Computed values

With VASP (PBEsol), we obtain for GaAs, doped with 10^19.35 cm⁻³ Zn, grown at 800 °C with anion share 0.05 a decimal logarithm of the hole number density per cubic centimetre of 19.35, a log10 of the compensating charge concentration in cm⁻³ of 12.93 and a dopant chemical potential relative to saturation of -0.356 eV.
With VASP (PBEsol with hybrid band edges), we obtain for SnSe with Ag impurities at 10^15 cm⁻³, grown at 500 °C under conditions corresponding to 1 on a scale from anion-poor (0) to anion-rich (1) a decimal logarithm of the hole number density per cubic centimetre of 19.00, an acceptor ionization energy of 0.00916 eV, a log10 of the compensating charge concentration in cm⁻³ of 14.03 and a dopant chemical potential relative to saturation of -0.679 eV.
With a hydrogen-like model (on r2SCAN+rVV10's band mass), we obtain for an interstitial H atom in monoclinic Li11Ta3O12F2 (No. 12) (remark: a hydrogen-like estimate) an interstitial H donor level below the CBM (HSE06) of 0.02 eV and a deepest defect level from the nearest band edge (HSE06) of 0.02 eV.
With r2SCAN+rVV10, we obtain for the (001) surface of tetragonal Hf3Rh4Hg2 (No. 139) a work function of 3.71 eV.
With RPBE, we obtain for the (101) surface of orthorhombic ScCoSn (No. 62) (remark: on (101), nearest to Co) a RPBE energy barrier for dissociative chemisorption of N2(g) of 0.62 eV, an activation barrier Ea for N2(ads) dissociation calculated with the RPBE functional of 1.47 eV, a N2 dissociation TS energy (RPBE) of 0.62 eV and a RPBE energy of N2 fragments coadsorbed on neighboring sites of -0.48 eV.
With r2SCAN+rVV10, we obtain for RbCuCl2 (R-3m) a ρ of 2.35 g/cm^3, a decomposition energy ΔEd (compound minus competing phases) of 127 meV per atom and a cohesive energy of 3.25 eV atom⁻¹.
Calculations on CdSnO3 (Pnma) with r²SCAN yield an E_f of -1.64 eV atom⁻¹.
With HSE06, with the vacuum from r2SCAN, we obtain for the (10-1) surface of monoclinic Ba2ZnAsN (No. 11) an ionization potential from the HSE06 hybrid functional of 2.26 eV and an EA (HSE06) of 0.94 eV.